Simulation summary

Within DFT-r2SCAN, Al2SiS (space group I-42d) is found to have a formation energy of -0.44 eV/atom.

Ni3CoMg4Si4 (space group P-42m) was studied in DFT-r2SCAN, where its formation energy equals -0.37 eV/atom.

Within r2SCAN+U+rVV10, Sr2MnWO6 (space group P21/c) is found to have a formation energy of -2.80 eV/atom.

Within DFT-r2SCAN, AlLiSi2O6 (space group Fmm2) is found to have a formation energy of -2.98 eV/atom. Measurements on AlLiSi2O6 (α-spodumene, C2/c) find a formation enthalpy of -3055 kJ/mol.

Ta2Ni2SiP (space group Pmc21) was studied in DFT-PBE, where its formation energy equals -0.74 eV/atom.

Within DFT-r2SCAN, Fe4La3NaO12 (space group I4/mmm) is found to have a formation energy of -2.46 eV/atom.

Within DFT-r2SCAN, Mn5CoGa2 (space group Amm2) is found to have a formation energy of -0.18 eV/atom.

Sn3Sc5 (space group P6_3/mcm) was studied in DFT-r2SCAN, where its formation energy equals -0.75 eV/atom.

MnSbF7 (space group C2/m) was studied in r2SCAN+rVV10, where its formation energy equals -2.61 eV/atom.

Within r2SCAN+rVV10, SnIn2BaS6 (space group P1) is found to have a formation energy of -1.03 eV/atom.

Li2In2SiTe6 (space group Cc) was studied in r2SCANh, where its formation energy equals -0.63 eV/atom.

Within r2SCAN+U, VSmNaO4 (space group P-42_1m) is found to have a formation energy of -2.93 eV/atom.